Computed values

* wurtzite gallium nitride, Si atom occupying a Ga lattice site adjacent to a Li atom occupying a Ga lattice site, charge 0, Cs symmetry, local vibrational mode: the 10th highest of 11, in a phonon gap: r2SCAN KE(defect Li)/KE(mode) 0.32, fractional contribution to the mode's kinetic energy from the larger contributor of 2 nitrogen atoms 1.97 Å from the defect's lithium 0.18, fraction of the mode's kinetic energy on an N atom 1.97 Å from the defect's Li (smaller fraction of 2 such atoms) 0.16, vibration angle of the defect's Li atom with respect to the c-axis 84 deg
* HfO2 (hafnium oxide) in Pca21, Mg atom occupying a Hf lattice site adjacent to a C atom occupying an O lattice site, charge -1, at a 3-fold site of O, C1 symmetry, local vibrational mode: the only one, mainly a stretch of O-C: r2SCAN KE(defect C)/KE(mode) 0.65, fraction of the mode's kinetic energy on one O atom 1.43 Å from the defect C atom 0.33